compound & symmetry & method & result \\
\hline
ordered FeSi$_{1.75}$Ge$_{0.25}$ & No. 44 & r2SCAN & theoretical density 4.621 g/cm^3; ⟨d$_{NN}$⟩ 2.221 angstrom; a 5.614 angstrom; b lattice parameter 7.910 angstrom; cell parameter along the c axis 7.972 angstrom; mean bond length at the Ge site for 3-fold coordination 2.277 angstrom \\
Ga2 In3 N6 Sc1 & No. 1 & HSE06 & theoretical density 6.124 g/cm^3; ⟨d$_{NN}$⟩ 2.016 angstrom; a 5.887 angstrom; b lattice parameter 5.887 angstrom; cell parameter along the c axis 5.891 angstrom; mean bond length at the In site for 4-fold coordination 2.151 angstrom \\
Ba8 Ca1 Se3 Te6 & No. 157 & HSE06 & theoretical density 4.944 g/cm^3; ⟨d$_{NN}$⟩ 3.339 angstrom; a 8.365 angstrom; cell parameter along the c axis 11.87 angstrom; mean bond length at the Ca site for 6-fold coordination 3.252 angstrom; mean bond length at the Ba site for 6-fold coordination 3.442 angstrom \\
As1 Au3 Cs1 Rb2 Sb1 & No. 160 & HSE06 & theoretical density 6.696 g/cm^3; ⟨d$_{NN}$⟩ 2.973 angstrom; a 6.620 angstrom; cell parameter along the c axis 21.39 angstrom; mean bond length at the As site for 3-fold coordination 2.503 angstrom; mean bond length at the Sb site for 3-fold coordination 2.651 angstrom \\